Within DFT-r2SCAN, C(i)–N(i) in Si (charge 0, Cs symmetry, local vibrational mode: the 3rd highest of 6, shared by the defect's N and C) is found to have a harmonic ¹⁴N → ¹⁵N isotope shift for the defect N atom of -4.1 cm⁻¹ and a harmonic isotope shift ν(¹³C) − ν(¹²C) for substitution of the defect C atom of -4.9 cm⁻¹.
C(O) in ordered Hf0.5Zr0.5O2 (Pc) (polar orthorhombic phase, Hf and Zr in alternate (001) planes, charge -1, spin 1/2, on the O site with 2 Hf and 2 Zr at a mean 2.19 Å, about C1 symmetry, nucleus: Zr with 6 O at 2.04 to 2.32 Å and 1 C at 2.19 Å, 2.19 Å from the atom with the most spin) was studied in PBEsol on HSE06 geometries (remark: this charge is never the stable one; the isotropic part is numerically unsure by about 3 MHz; the isotropic part lacks core polarization), where its isotropic ⁹¹Zr HFCC equals -33.2 MHz.